* rhombohedral La2Ru3Co [R-3m], barium on the lanthanum site (Ba_La), site fraction 1/8: DFT (r2SCAN) D(E) averaged from about 0.4 eV below to about 0.4 eV above E_F 0.967 states/eV per atom, electron spin polarization in an energy window around E_F -21.45 %, total magnetic moment per cell 4.913 μ_B, maximum local spin moment 1.735 μ_B
* orthorhombic MnFeGa12 [Amm2], neutral gallium monovacancy (V_Ga) (next to 1 Fe, 9 Ga and 1 Mn), 28-atom host supercell: r2SCAN+SOC (remark: doubtful: a label or description may not fit the structure that was computed) D(E) averaged from about 0.4 eV below to about 0.4 eV above E_F 0.335 states/eV per atom
* tetragonal Sr2PtNi3Sb4 [P-4m2]: hybrid DFT (HSE06) D(E) averaged from about 0.4 eV below to about 0.4 eV above E_F 0.426 states/eV per atom
* Co3Ag2Cu3 [Cm]: hybrid DFT (HSE06) D(E) averaged from about 0.4 eV below to about 0.4 eV above E_F 0.292 states/eV per atom
* tetragonal MoRh6Sn [P4/mmm]: DFT (PBEsol) D(E) averaged from about 0.4 eV below to about 0.4 eV above E_F 0.718 states/eV per atom
* tetragonal LaHfRh2 [P4/mmm], neutral lanthanum on the hafnium site (La_Hf), 32-atom host supercell: DFT (r2SCAN) D(E) averaged from about 0.4 eV below to about 0.4 eV above E_F 0.726 states/eV per atom
* orthorhombic Sr2Ag3Zn4Sn [C222], cadmium on the zinc site (Cd_Zn) (site 1 of 3), site fraction 1/12: hybrid DFT (HSE06) D(E) averaged from about 0.4 eV below to about 0.4 eV above E_F 0.392 states/eV per atom
* hexagonal Ti3InN2 [P6_3/mmc], neutral titanium monovacancy (V_Ti) (6-fold site), 48-atom host supercell: OFR2 D(E) averaged from about 0.4 eV below to about 0.4 eV above E_F 0.511 states/eV per atom
* tetragonal Y5Ru4Ga [P4/mmm], neutral yttrium monovacancy (V_Y) (8-fold site), 40-atom host supercell: DFT (r2SCAN) D(E) averaged from about 0.4 eV below to about 0.4 eV above E_F 0.767 states/eV per atom
* CaIn6Sn [P4/mmm], neutral In vacancy (site 2 of 2), 32-atom cell: r2SCAN+SOC D(E) averaged from about 0.4 eV below to about 0.4 eV above E_F 0.429 states/eV per atom
* BaSrMg4 [F-43m], neutral Ba vacancy, 24-atom cell: hybrid DFT (HSE06) D(E) averaged from about 0.4 eV below to about 0.4 eV above E_F 0.725 states/eV per atom
* tetragonal HfNi2B2 [I4/mmm]: HSEsol D(E) averaged from about 0.4 eV below to about 0.4 eV above E_F 0.357 states/eV per atom